Simulation summary

When a neutral missing S atom in a sheet of niobium disulfide (36-atom cell, S-rich) is calculated with PBEsol, the E_f is 1.87 eV.

We ran r2SCAN on a (10-10)-oriented film of NbMo2 (about 12 Å thick ({211} on the underlying cubic axes)) and found that its calculated E_gap is 0.00 eV.